Within transition-state theory on optB88-vdW//r2SCAN+rVV10 (no better than guessing on published processes), the initial uptake of tetrakis(dimethylamido)hafnium after the inhibitor 3-hexyne (100 Pa; a layer with a one-molecule gap in each cell wherever it stays) on bare W(110) against SiOCH (modelled by methylated amorphous SiO2 with 2.8 Si-CH3 and 1.4 OH per nm²) (10 Pa precursor partial pressure) (remark: r2SCAN+rVV10 missed its lab check on sticking probabilities; first steps on ideal surfaces, not a film's selectivity; one patch of a glass that a learned potential made; the slab may have a lower form; this approach missed its lab check on selectivity; uptake on SiOCH may be too high; uptake on W(110) is rough) is found to have a log10 of the uptake rate ratio of W(110) to SiOCH at 150 °C of -7.8, a log10 of the uptake rate ratio of W(110) to SiOCH at 250 °C of -8.4 and a log10 of the uptake rate ratio of W(110) to SiOCH at 350 °C of -8.7.